Simulation summary

Compound & Case & Theory & Remark & Result \\
\hline
amorphous Ga-Zn oxide (Ga:Zn = 1:1) & Ga atom (neighbours O at 1.84, 1.84 and 1.87 Å; nearest metal Ga at 3.02 Å; 2.84 Å from the defect) with the most spin in its sphere at an O vacancy holding one H (charge 0; as H on metal; the missing O was bonded to 2 Ga and 2 Zn; nearest metals Zn at 1.8 Å, Ga at 2.1 Å, Zn at 2.6 Å, Ga at 2.8 Å and Zn at 3.1 Å) & HSE06 on r2SCAN geometries & a learned potential made the glass; it may ionize in a larger cell; this form is never the stable one in HSE06 & s-orbital spin population in the atom's PAW sphere 0.135 electrons; p-projected spin density integrated over the atomic PAW sphere 0.092 electrons; local d spin magnetization in the PAW sphere 0.006 electrons \\
a free-standing (110) film of 6 cation layers cut from rutile (P42/mnm) TiO2 & 2×1 cell, bare, doped with 2 Gd for Ti and 1 O vacancy per 38 Å² cell, dopants in the outermost cation layer & one-shot HSE06 on r2SCAN+rVV10 orbitals and geometries & not checked against measurements; includes a lasting rearrangement of the host & solution energy (taking up bixbyite Gd2O3 and giving off rutile TiO2) 0.284 eV per Gd \\
2H-MoTe$_2$ (P63/mmc) substitutionally doped with fluorine to 2.6×10²⁰ cm⁻³ (1% of the tellurium sites) & bulk layered crystal, periodic neutral dopants, undoped r2SCAN+rVV10 lattice, site symmetry m, no SOC & LAK on r2SCAN+rVV10 geometries & not checked against measurements; another form is close in energy, and other methods may prefer it & impurity potential seen by electrons 0.00 eV from E$_C$ at a crystal momentum transfer of 0.71 Å⁻¹ (rms matrix element × V$_{cell}$) 26 eV Å³ \\
a (111) superlattice of perovskite BaTiO3 and BaSnO3 & 2 and 2 cation planes in turn, stress-free, space group R-3m, pseudocubic axes a ≤ b ≤ c, single domain at 0 K and fixed strain & PBEsol & the same calculation in r2SCAN+rVV10 missed its lab check & out-of-plane dielectric constant between fields of ±1 MV/cm 44.5; induced polarization P$_{ind}$ (1 MV/cm, E ⊥ layers) 3.85 μC/cm2; energy stored per unit volume at 1 MV/cm along the layer normal 1.91 J/cm³ \\
bare monoclinic HfO2(001) & C atom (bonded to 2 H, C and Zn, and to Hf of the surface) of intact adsorbed ZnEt2, coverage 0.95 per nm² & r2SCAN ΔSCF on r2SCAN+rVV10 geometries & its lab check passed, but had no case like this; the surface is metastable, as it has a lower form & C 1s BE (vs. E$_{vac}$ of the adsorbate-free surface, one-point calibration to experiment) 289.35 eV \\
[WF$_5$(OH)]⁻ in aqueous solution & octahedrally coordinated, doublet spin state & B3LYP-D4/C-PCM with no outer waters & - & bond distance d(O–H) for the H with the most positive atomic charge 0.974 Å; zero-point vibrational energy (ZPVE) 59.8 kJ/mol; CN of W 6 \\
interstitial O in amorphous Ga-Zn oxide (Ga:Zn = 2:1) & at a site where it rests at charge 0 as a peroxide ion, with O bonded to Ga at 1.96 Å, Zn at 2.02 Å, and O bonded to Zn at 1.98 Å, Ga at 1.98 Å & HISS & a learned potential made the glass; not checked against measurements, and a related check on crystals missed; one site in one model; includes a lasting rearrangement of the glass & (2-/0) defect level below the bottom of the conduction band 2.02 eV; (2-/0) defect level above the top of the valence band 2.06 eV \\
monoclinic O$_2$Zr & Sc atom occupying a Zr lattice site ($\mathrm{Sc_{Zr}}$), total magnetic moment 1 μB for q = 0 and 0 μB for q = -1 & HISS & the same atoms are lower as another defect; the host also self-traps holes; from an extrapolated curve; such barriers missed their lab check, and real ones can be far lower & classical hole capture barrier at charge -1 from the configuration coordinate diagram 0.01 eV; nonradiative hole capture barrier in the Marcus approximation, charge state -1 before capture 0.01 eV \\
gas-phase dissociative ionization e⁻ + SeCl(OSiMe3) → Se(OSiMe3) + Cl⁺ + 2 e⁻ & - & r2SCAN-D4//ωB97X-D3(BJ) & not checked against measurements & thermodynamic threshold energy at 0 K 15.72 eV \\
the gas-phase dissociative ionization e⁻ + Sb(NHMe)3 → Sb(NHMe)2 + NHMe⁺ (rearranged) + 2 e⁻ & - & B2GP-PLYP-D3(BJ)//ωB97X-D3(BJ) & not checked against measurements & thermodynamic threshold energy at 0 K 8.56 eV \\
the transition state for diffusion of N into the Si-terminated hexagonal MoSi2(10-11) surface & the most weakly bound atom of an adsorbed layer of 9.8 N atoms/nm² (7 per cell), with the others left on the surface, between its most stable site on the surface and that up to 2.15 Å deep & rev-vdW-DF2 & the layer reconstructs the surface, and other reconstructions may be lower; a whole plane shifted sideways, so it may depend on the slab's size; the highest saddle may be that of a move along the surface & largest N-induced displacement of a host atom (all N atoms in the cell combined) 1.64 Å; host deformation energy E$_{def}$ (per cell, all N atoms combined) 6.71 eV \\
4H-CSi & Be–S complex ($\mathrm{Be_{Si}}$–$\mathrm{S_{C}}$), charge-state-specific ground-state geometry & DD-r2SCAN & not checked against measurements & lowest principal elastic dipole moment at charge +1 and E$_F$ = E$_v$ (positive sign: defect expands the lattice) 8.9 eV; middle eigenvalue of the elastic dipole tensor, charge state +1, E$_F$ at the valence band maximum (positive for lattice expansion) 10.2 eV; elastic dipole tensor, max. principal value (q = +1, E$_F$ at VBM, > 0 for expansion) 13.7 eV \\